Simulation summary

## Zn3S2Te [P3m1]
DFT (LDA) results
remark: doubtful: the gap is so narrow that the bands may be inverted
reciprocal of the direction-averaged inverse hole effective mass: 0.210 m0